First-principles data

Ba2Al3GaSe8 in Pm; LDA (remark: doubtful: it includes the strain energy of another functional's geometry); energy of mixing ΔE_mix (reference states: BaGa2Se4 and BaAl2Se4, both in space group Cccm) 0.425 meV per atom
GaAlBaSe4 in No. 40; LDA (remark: doubtful: it includes the strain energy of another functional's geometry); energy of mixing ΔE_mix (reference states: BaGa2Se4 and BaAl2Se4, both in space group Cccm) 1.510 meV per atom